1. orthorhombic Ag$_{2}$O$_{3}$(010) grown on orthorhombic Y$_{3}$TaO$_{7}$(010): r2SCAN+rVV10 with HSE06 band edges valence-band edge of Ag$_{2}$O$_{3}$ above that of Y$_{3}$TaO$_{7}$ -0.421 eV, conduction-band edge of Ag$_{2}$O$_{3}$ above that of Y$_{3}$TaO$_{7}$ -3.79 eV
2. tetragonal BaWO$_{4}$(001) grown on cubic Cu$_{3}$VSe$_{4}$(100): r2SCAN+rVV10 with HSE06 band edges valence-band edge of BaWO$_{4}$ above that of Cu$_{3}$VSe$_{4}$ -3.22 eV, conduction-band edge of BaWO$_{4}$ above that of Cu$_{3}$VSe$_{4}$ 1.30 eV
3. cubic Ba$_{2}$MgWO$_{6}$(110) grown on cubic CdTe(110): r2SCAN+rVV10 with HSE06 band edges valence-band edge of Ba$_{2}$MgWO$_{6}$ above that of CdTe -2.34 eV, conduction-band edge of Ba$_{2}$MgWO$_{6}$ above that of CdTe 0.656 eV
4. cubic Li$_{2}$S(111) grown on orthorhombic SrCaSn(100): r2SCAN+rVV10 with HSE06 band edges valence-band edge of Li$_{2}$S above that of SrCaSn -3.24 eV, conduction-band edge of Li$_{2}$S above that of SrCaSn 0.466 eV
5. monoclinic HgCdO$_{2}$(11$\bar{1}$) grown on tetragonal CdGeAs$_{2}$(110): r2SCAN+rVV10 with HSE06 band edges valence-band edge of HgCdO$_{2}$ above that of CdGeAs$_{2}$ -1.26 eV, conduction-band edge of HgCdO$_{2}$ above that of CdGeAs$_{2}$ 0.138 eV
6. P-3m1 MgCl2(0001) on P63/mmc GaS(0001): r2SCAN+rVV10 with HSE06 band edges valence-band edge of MgCl$_{2}$ above that of GaS -2.90 eV, conduction-band edge of MgCl$_{2}$ above that of GaS 1.83 eV
7. monoclinic LuNbO$_{4}$(010) grown on tetragonal TeO$_{2}$(110): r2SCAN+rVV10 with HSE06 band edges valence-band edge of LuNbO$_{4}$ above that of TeO$_{2}$ -1.42 eV, conduction-band edge of LuNbO$_{4}$ above that of TeO$_{2}$ -0.340 eV
8. Pnnm CaCl2(100) on P63/mmc WSe2(0001): r2SCAN+rVV10 with HSE06 band edges valence-band edge of CaCl$_{2}$ above that of WSe$_{2}$ -3.87 eV, conduction-band edge of CaCl$_{2}$ above that of WSe$_{2}$ 1.76 eV
9. I-42m Cu2ZnGeSe4(001) on F-43m BN(100): r2SCAN+rVV10 with HSE06 band edges valence-band edge of Cu$_{2}$ZnGeSe$_{4}$ above that of BN 0.963 eV, conduction-band edge of Cu$_{2}$ZnGeSe$_{4}$ above that of BN -4.03 eV
10. cubic CaSe(100) grown on orthorhombic PbZrO$_{3}$(001): r2SCAN+rVV10 with HSE06 band edges valence-band edge of CaSe above that of PbZrO$_{3}$ 1.72 eV, conduction-band edge of CaSe above that of PbZrO$_{3}$ 1.03 eV
11. hexagonal MgTe(10$\bar{1}$0) grown on cubic BaS(100): r2SCAN+rVV10 with HSE06 band edges valence-band edge of MgTe above that of BaS 0.649 eV, conduction-band edge of MgTe above that of BaS 0.696 eV
12. cubic RbF(100) grown on rhombohedral RbPrSe$_{2}$(10$\bar{1}$4), lattice match 2: r2SCAN+rVV10 with HSE06 band edges (remark: 4f levels left out) valence-band edge of RbF above that of RbPrSe$_{2}$ -4.65 eV, conduction-band edge of RbF above that of RbPrSe$_{2}$ 0.574 eV